DFT results

When a surface Mg atom (bonded to 5 O, and to Cl of the adsorbate; 0.1 Å above the adsorbate-free surface's top heavy atom; one of 3 alike) beside intact adsorbed SiHCl3 on pristine MgO(100) (coverage 0.71 per nm²) is calculated with r2SCAN+rVV10 (remark: a bond of the surface opens), the shortest bond length Mg-O is 2.01 Å, the longest bond length Mg-O is 2.30 Å and the bond length Mg-Cl (to the adsorbate) is 2.49 Å.